Formula, Symmetry, System, Functional, Remark, Result, expt.
MoSTe, "P-3m1, #164", "sheet, 2-layer stack", optB88-vdW, -, electron affinity χ 5.21 eV, -
silver indium telluride, "I-42d, #122", "(110) slab, 4.6 Å thin film", HSE06@PBE, -, electron affinity χ 3.69 eV, -
Ru₂Pt intermetallic, "C2/m, #12", "(110) slab, 7.8 Å thin film", DFT-PBEsol, -, surface energy σ 3.18 J/m², -
MgZnSn₂O₆ (magnesium zinc tin oxide), "R3, #146", -, RPBE, -, conduction-band effective mass 0.23 m_e, -
bcc tantalum, -, "(111) slab, 3.8 Å thin film", DFT (LDA), -, surface energy σ 3.04 J/m², Ta (Im-3m): mean surface energy 2.5 J/m² (at the melting point)
BiSbTe₃, "P2₁/m, #11", "sheet, 1-layer slab", PBE0@PBE, -, ionisation energy 5.65 eV, -
cobalt, -, "(0001) film, slab thickness of about 10 Å", DFT-PBE, -, workfunction 4.97 eV, -
γ-InSe, R3m, -, vdW-DF-cx, -, volume 29.8 Å^3/atom, -
MoCo₂B₄ (molybdenum cobalt boride), -, "(001) film, about 12 Å thick, with manganese in place of the outermost cobalt", DFT-PBEsol, -, ⟨dNN⟩ 1.936 Å; thickness excluding van der Waals radii 10.76 Å; nearest-neighbour distance from a substitution site to the rest of the slab 2.022 Å, -
SnGeO₄, "P2₁/c, #14", "In atom occupying a Sn lattice site (In(Sn)), doped with 25% indium", SCAN, doubtful, net spin magnetization integrated over the cell 0.944 μB, -
HfZrGeTiO8, I-4, -, DFT-PBEsol, -, volume 10.4 Å^3/atom, -
LiAg₂Cd intermetallic, "Fm-3m, #225", "(110) slab, 9.1 Å thin film", DFT-r2SCAN, -, workfunction 3.98 eV, -